At the HSE06 level, Sc2Lu2S3O4 (Amm2) shows a calculated energy band gap of 2.96 eV.